DFT results

## CuAu in Pmma, orthorhombic, gallium-on-gold substitution, 1-in-16 replacement
HSE06 results
D(E) averaged from about 0.4 eV below to about 0.4 eV above E_F: 0.236 states/eV per atom

## TiBr2I in Cmcm, orthorhombic
LDA results
remark: doubtful: the cell's symmetry or starting geometry may have kept it from a lower structure
D(E) averaged from about 0.4 eV below to about 0.4 eV above E_F: 1.193 states/eV per atom
near-E_F spin polarization: 11.56 %
largest on-site spin moment: 0.121 μ_B

## L12 Rh3Ta, manganese-on-rhodium substitution, 1-in-24 replacement
HSE06 results
D(E) averaged from about 0.4 eV below to about 0.4 eV above E_F: 0.371 states/eV per atom
near-E_F spin polarization: 7.87 %
net magnetic moment of the simulation cell (spin only): 3.157 μ_B
largest on-site spin moment: 4.133 μ_B

## Al3Zn5La2 in C222, orthorhombic
PBEsol results
D(E) averaged from about 0.4 eV below to about 0.4 eV above E_F: 0.436 states/eV per atom

## CoFeAs in P-62m, hexagonal
AM05 results
D(E) averaged from about 0.4 eV below to about 0.4 eV above E_F: 0.862 states/eV per atom
near-E_F spin polarization: -61.50 %
largest on-site spin moment: 1.968 μ_B

## Sn2La6NO in Fm-3m, cubic
WC results
D(E) averaged from about 0.4 eV below to about 0.4 eV above E_F: 0.760 states/eV per atom

## Lu5Ge3O in P63/mcm, hexagonal
AM05 results
D(E) averaged from about 0.4 eV below to about 0.4 eV above E_F: 0.339 states/eV per atom

## Sc3Zn4Si2 in P31m, Ge substituting for Si, 1 in 6
optB88-vdW results
D(E) averaged from about 0.4 eV below to about 0.4 eV above E_F: 0.394 states/eV per atom

## Al4AgNiCo2 in C2/m, monoclinic, iron-on-cobalt substitution, 1-in-8 replacement
r2SCAN results
D(E) averaged from about 0.4 eV below to about 0.4 eV above E_F: 0.315 states/eV per atom
near-E_F spin polarization: 0.84 %
net magnetic moment of the simulation cell (spin only): 7.231 μ_B
largest on-site spin moment: 1.289 μ_B

## Ru6YP4 in P-6m2, hexagonal
BLYP results
remark: doubtful: the average over energy may be far from the value at the Fermi level itself, and can even change the other way
D(E) averaged from about 0.4 eV below to about 0.4 eV above E_F: 0.479 states/eV per atom

## Cu2NiSc3 in Cmmm, orthorhombic, neutral scandium-on-nickel antisite, 24 atoms per supercell
HSE06 results
D(E) averaged from about 0.4 eV below to about 0.4 eV above E_F: 0.547 states/eV per atom

## CuPt6W in P4/mmm, tetragonal
r2SCAN+rVV10 results
D(E) averaged from about 0.4 eV below to about 0.4 eV above E_F: 0.656 states/eV per atom

## InZn4Ag in F-43m, cubic, neutral indium-on-zinc antisite, 24 atoms per supercell
r2SCAN+SOC results
remark: doubtful
D(E) averaged from about 0.4 eV below to about 0.4 eV above E_F: 0.321 states/eV per atom

## Zn3AuCa in C2/c, monoclinic, indium-on-gold substitution, 1-in-6 replacement
PBEsol results
D(E) averaged from about 0.4 eV below to about 0.4 eV above E_F: 0.442 states/eV per atom

## ZrSc3Sb2 in P-4m2, tetragonal, neutral scandium-on-zirconium antisite, 24 atoms per supercell
PBEsol results
D(E) averaged from about 0.4 eV below to about 0.4 eV above E_F: 0.846 states/eV per atom

## Ga2Pd2SrBa in P-3m1, trigonal
PBEsol results
D(E) averaged from about 0.4 eV below to about 0.4 eV above E_F: 0.701 states/eV per atom

## InAgZr2 in P4/mmm, tetragonal, cadmium-on-silver substitution, 1-in-8 replacement
r2SCAN+SOC results
D(E) averaged from about 0.4 eV below to about 0.4 eV above E_F: 0.766 states/eV per atom

## NiCr2B2 in P4/mbm, tetragonal, nitrogen-on-boron substitution, 1-in-16 replacement
BLYP results
D(E) averaged from about 0.4 eV below to about 0.4 eV above E_F: 0.776 states/eV per atom

## MoTi2Sb in P4/mmm, tetragonal, zirconium-on-titanium substitution, 1-in-16 replacement
r2SCAN results
D(E) averaged from about 0.4 eV below to about 0.4 eV above E_F: 0.657 states/eV per atom

## IrLaO4 in P21/c, monoclinic
N12 results
D(E) averaged from about 0.4 eV below to about 0.4 eV above E_F: 0.684 states/eV per atom

## BaPd6Ge4 in P-6m2, neutral Ge interstitial, 33-atom cell
HSEsol results
D(E) averaged from about 0.4 eV below to about 0.4 eV above E_F: 0.330 states/eV per atom

## Al2VTi3C2 in P-3m1, trigonal
WC results
D(E) averaged from about 0.4 eV below to about 0.4 eV above E_F: 0.462 states/eV per atom

## Cu2CaSi in P63/mmc, hexagonal, platinum-on-copper substitution, 1-in-16 replacement
r2SCAN results
D(E) averaged from about 0.4 eV below to about 0.4 eV above E_F: 0.330 states/eV per atom

## CrTiHfN3 in P3m1, neutral Cr vacancy, 24-atom cell
vdW-DF2 results
remark: not the ground state
D(E) averaged from about 0.4 eV below to about 0.4 eV above E_F: 0.351 states/eV per atom
near-E_F spin polarization: -8.65 %
net magnetic moment of the simulation cell (spin only): 5.732 μ_B
largest on-site spin moment: 2.256 μ_B